Computed values

When Mg on C's site in C (Fd-3m) (charge +1, 3 unpaired electrons) is calculated with PBEsol (partly with r2SCAN force constants) + T-matrix (remark: not checked against measurements; leaves out scattering by the defect's spin or reorientation; from a small supercell, whose images affect the defect strongly), the lowest phonon resonance frequency (sharp or broad resonance) in the scattering phase shifts is 6.1 THz.
We ran PBEsol (partly with r2SCAN force constants) + T-matrix on As on the In site in ZnInGaO4 (R3m, No. 160) (ordered approximant, net defect charge +2 e) (remark: not checked against measurements; the defect's scattering is probably a little low; a charged defect's resonance can depend on the cell's size; the real, disordered material conducts heat much less well) and found that its lowest phonon resonance frequency (sharp or broad resonance) in the scattering phase shifts is 2.4 THz.
When the Cr interstitial in GaAs (defect charge +1, spin magnetic moment 5 μB) is calculated with r2SCAN + T-matrix (remark: not checked against measurements; the defect's scattering is probably a little low; a charged defect's resonance can depend on the cell's size; leaves out scattering by the defect's spin or reorientation), the lowest phonon resonance frequency (sharp or broad resonance) in the scattering phase shifts is 3.5 THz.
When Ca on the C site in 3C-SiC (+3 charge state, spin 1/2, Ca relaxed off-center) is calculated with HSE06 (partly with r2SCAN force constants) + T-matrix (remark: not checked against measurements; the defect's scattering is probably a little low; a charged defect's resonance can depend on the cell's size; leaves out scattering by the defect's spin or reorientation; from a small supercell, whose images affect the defect strongly), the lowest phonon resonance frequency (sharp or broad resonance) in the scattering phase shifts is 2.6 THz.